Within PBE, Fe_{Co} in Al₄Cu₂CoIr in Cmm2, orthorhombic (1 in 4) is found to have a mean density of states in a window of roughly ±0.4 eV centred on E_F of 0.133 states/eV per atom. Within HSE06@PBE, neutral Mo_{W} (site 1 of 3) in ordered W₀.₇₅Mo₀.₂₅Se₂ in Pmm2, orthorhombic (24-atom cell) is found to have a calculated widest DOS gap near the Fermi level E_F of 1.254 eV and a calculated E_LUMO − E_HOMO of 1.254 eV.